Computed values

compound; symmetry; case; theory; remark; result; expt.
Hf2CrIn; P4/mmm, tetragonal; +1.6% [100] uniaxial strain; DFT (PBEsol); -; "electronic density of states near the Fermi level (within about 0.2 eV) 0.711 states/eV per atom; ⟨vF⟩ 3.217 10⁵ m/s; energy relative to the unstrained structure 1.823 meV per atom; uniaxial stress σ (positive in tension) 1.905 GPa"; -
Ca3CoC4; C2/m, monoclinic; (100) biaxial strain, ε∥ = +1%, ε⊥ = 0; DFT (PBEsol); -; frequency of the lowest Γ-point optical mode (negative values denote imaginary frequencies) 73.59 cm^-1; -
Na2CdI4; I-42m, tetragonal; -; PET-OMat-S (machine-learned potential); without LO-TO splitting; maximum zone-center phonon frequency (no LO-TO splitting) 145 cm^-1; -
ZrRuAl2; F-43m, cubic; -; DFT (PBEsol); -; "elastic constant C44 95.14 GPa; Voigt-Reuss-Hill Poisson ratio ν_VRH 0.379"; -
MgMoRh2; P4/mmm, tetragonal; -; PBEsol+DMFT; -; calculated Eg 0.00 eV; -
tin carbide (SnC); P42/mnm, tetragonal; +1% uniaxial deformation along [001], cell otherwise fixed; r²SCANh; -; calculated minimum direct energy gap 1.706 eV; -
KScTe2; R-3m, rhombohedral; -; SevenNet-0+D3(BJ) (machine-learned potential); -; bulk modulus B0 34 GPa; -
ordered AlAs0.25Sb0.75; Pmm2, orthorhombic; -; TASK; doubtful; harmonic average of the effective mass of holes over crystal directions 0.256 m_e; -
Ta4Si2CN; P-3m1; -; vdW-DF3-opt1; -; electronic density of states near the Fermi level (within about 0.2 eV) 0.349 states/eV per atom; -
pyrite-type GeN2; -; -; HSE06 hybrid DFT; -; calculated minimum direct energy gap 4.372 eV; -
Sc2GeS; R-3m; -; r2SCAN meta-GGA; without LO-TO splitting; maximum zone-center phonon frequency (no LO-TO splitting) 278 cm^-1; -
zinc-blende gallium antimonide; F-43m, cubic; -; DFT-LDA; doubtful: the gap is so narrow that the bands may be crossed or inverted; calculated minimum direct energy gap 0.129 eV; band gap 0.7 eV (sphalerite)
Ti3W3Au2; R32; -; r2SCAN meta-GGA; -; heat of formation -0.07 eV atom⁻¹; -
LiTaPtCd; F-43m, cubic; -; HSE12s; -; calculated minimum direct energy gap 1.511 eV; -
CdSn2As2; R-3m, rhombohedral; -; TM; -; electronic density of states near the Fermi level (within about 0.2 eV) 0.291 states/eV per atom; -
D022 VNi3; -; -; r2SCAN meta-GGA; -; "mass density 8.682 g/cm3; avg. NN distance rNN 2.468 Å; lattice parameter along the a axis 3.490 Å; unit cell dimension c 7.130 Å; average distance from the V site to its 12 nearest neighbors 2.486 Å"; a = 3.55 Å (TiAl3 type (DO22))
LaFeGe3; I4mm, tetragonal; (001) biaxial strain, ε∥ = -2.25%, ε⊥ = 0; HSE06 hybrid DFT; -; calculated Eg 0.00 eV; -
Cs3Ga3SbAs2H3; R3, rhombohedral; -; PBE0-1/3; -; bulk modulus B0 32 GPa; -
Li5Se; P-62m; -; MS2; doubtful: it includes the strain energy of another functional's geometry; heat of formation -0.48 eV atom⁻¹; -
Al3BP3As; Pmm2, orthorhombic; -; r2SCAN meta-GGA; -; heat of formation -0.48 eV atom⁻¹; -
Cu2GaAsSe4; I-42m, tetragonal; -; DFT (PBEsol); doubtful: the cell is unstable against strain in DFT; "elastic constant C11 82.12 GPa; elastic constant C12 63.26 GPa; elastic constant C13 58.32 GPa; elastic constant C33 79.24 GPa; elastic constant C44 -7.56 GPa"; -
CsMg4P2As; P4/mmm; -; optB88-vdW; -; calculated minimum direct energy gap 1.593 eV; -
LuIr3B2; P6/mmm; -; r²SCAN+SOC; -; heat of formation -0.71 eV atom⁻¹; -
Pt2Fe5Pd; I4/mmm, tetragonal; -; TPSS; doubtful: it includes the strain energy of another functional's geometry; excess enthalpy over a mechanical mixture of Pm-3m PtPd3 and Pm-3m PtFe3 -36.88 meV per atom; -